With GGA-PBE, we obtain for a neutral O interstitial in Zr2SiGeO8 (I-4) (24-atom cell, from the pure elements) (remark: doubtful: it includes the strain energy of another functional's geometry) a defect formation energy of 2.59 eV.